| Crystal | Symmetry | Method | Volume [Å³/atom] |
|---|---|---|---|
| Rb₂KTaOS₃ | Cm | DFT (LDA) | 26.0 |